Calculated properties

4H-SiC (space group P63mc), vacancy of C, 4H polytype, charge +1, spin 1/2, on the quasi-cubic site of C, about Cs symmetry, nucleus: Si with 4 C at 1.88 to 1.89 Å, 5.1 Å from the atom with the most spin by HSE06 (remark: the isotropic part lacks core polarization) -> ²⁹Si HFC A_xx (principal value of smallest magnitude) -12.7 MHz, intermediate-magnitude principal value of the ²⁹Si hyperfine tensor -13.5 MHz, largest-magnitude principal component of A(²⁹Si) -16.1 MHz
silicon-I, Te-vacancy complex (Te_Si–Vac_Si), charge -1, spin 1/2, about Cs symmetry, nucleus: Si with 4 Si at 2.36 to 2.41 Å, 2.41 Å from the atom with the most spin, mean of 2 alike by HSE06 (remark: the isotropic part lacks core polarization) -> ²⁹Si HFC A_xx (principal value of smallest magnitude) -35.3 MHz, intermediate-magnitude principal value of the ²⁹Si hyperfine tensor -37.2 MHz, largest-magnitude principal component of A(²⁹Si) -53.2 MHz
beta-silicon nitride (space group P6_3/m, #176), substitutional C on the Si site, charge -1, spin 1/2, about C1 symmetry, nucleus: Si with 4 N at 1.73 to 1.75 Å, 2.71 Å from the atom with the most spin by HSE06 (remark: this charge is never the stable one; the isotropic part lacks core polarization) -> ²⁹Si HFC A_xx (principal value of smallest magnitude) -20.7 MHz, intermediate-magnitude principal value of the ²⁹Si hyperfine tensor -21.6 MHz, largest-magnitude principal component of A(²⁹Si) -28.2 MHz
Si2N2O (space group Cmc21), vacancy of Si, charge -1, spin 1/2, about C1 symmetry, nucleus: Si with 1 O at 1.63 Å and 3 N at 1.71 to 1.74 Å, 1.71 Å from the atom with the most spin, the higher in isotropic coupling's size of 2 such by HSE06 (remark: this charge is never the stable one; the isotropic part lacks core polarization) -> ²⁹Si HFC A_xx (principal value of smallest magnitude) 29.5 MHz, intermediate-magnitude principal value of the ²⁹Si hyperfine tensor 31.8 MHz, largest-magnitude principal component of A(²⁹Si) 32.1 MHz
α-quartz SiO2 (space group P3221), Sc on Si's site, charge 0, spin 1/2, about C1 symmetry, nucleus: Si with 4 O at 1.59 to 1.63 Å, 4.18 Å from the atom with the most spin by HSE06 (remark: HSE06, which gave the structure, may spread the hole too far; the isotropic part lacks core polarization) -> ²⁹Si HFC A_xx (principal value of smallest magnitude) 3.01 MHz, intermediate-magnitude principal value of the ²⁹Si hyperfine tensor 4.09 MHz, largest-magnitude principal component of A(²⁹Si) 4.22 MHz
zincblende Si0.5Ge0.5 (space group F-43m, #216), P–vacancy defect pair (P_Ge–Vac_Si), an ordered alloy, charge -1, spin 1, about C3v symmetry, nucleus: Si with 4 Ge at 2.40 to 2.41 Å, 2.41 Å from the atom with the most spin, mean of 3 alike by HSE06 (remark: the ground state is unsure; the isotropic part lacks core polarization) -> ²⁹Si HFC A_xx (principal value of smallest magnitude) -1.10 MHz, intermediate-magnitude principal value of the ²⁹Si hyperfine tensor -2.01 MHz, largest-magnitude principal component of A(²⁹Si) -4.85 MHz